Al in Fm-3m, kink in the B step (close-packed, with a triangular microfacet) on the (111) surface, unreconstructed, from the vicinal (13 15 7) surface with kinks 9.9 Å apart and terraces 8.2 Å wide, for the Al atom with 8 neighbours within 3.41 Å
functional: PBEsol
z − z_bulk (z along the outward normal of the vicinal surface): 0.01 Å
average bond length change relative to bulk: -0.1 %